DFT results

HgTlAsSe (R3m) by hybrid DFT (HSE06) -> calculated band gap 0.0 eV
ScAgIn2 (P4/mmm), P4/mmm order with 33% unlike pairs by DFT (PBEsol) -> DOS near EF (about ±0.4 eV) 0.553 states/eV per atom
Pb4SiGe3 (Pmm2) by optB86b-vdW (remark: doubtful: it includes the strain energy of another functional's geometry) -> heat of formation 0.3 eV per atom
Zn2V2Se3S3 (Pm) by DFT (LDA) -> calculated band gap 0.0 eV
ZrNbZn6 (Cmmm), P4/mmm order by HISS -> calculated band gap 0.0 eV
Mn3O (P6_322), on the lattice of Mn3N by DFT (r2SCAN) -> DOS near EF (about ±0.2 eV) 0.691 states/eV per atom, DOS spin polarization near EF 60.82 %, max. atomic spin moment ms 3.356 μB
Cu2TiN2 (P-3m1) by r2SCAN+SOC -> volume 10 Å^3/atom
SrCoHgGa2 (P4/mmm) by MACE-MPA-0 (machine-learned potential) -> elastic tensor component C44 14.25 GPa, Poisson's ratio (Voigt–Reuss–Hill average) 0.290, longitudinal acoustic velocity (polycrystalline average) 3.824 km/s, polycrystalline transverse sound velocity 2.078 km/s, Debye temperature from elastic constants 246.5 K